Compound & Symmetry & Method & Result \\
\hline
Bi₃O₅ & P1̄ & r²SCAN & C11 120 GPa; C12 43.0 GPa; C13 39.8 GPa; C22 108 GPa; C23 77.8 GPa; C33 104 GPa \\
Ca₅Ge₃F & I4/mcm & r²SCAN & theoretical electronic band gap 0.0 eV \\
ordered Sr₀.₅Ca₁.₅Pt & Pmc2₁ & r²SCAN & mean atoms-in-molecules (AIM) charge on Sr 1.23 e; mean atoms-in-molecules (AIM) charge on Ca 1.26 e; mean atoms-in-molecules (AIM) charge on Pt -2.50 e \\
Ba₄Am₃O₁₀ & I4/mmm & r²SCAN & formation energy per atom -3.0 eV per atom \\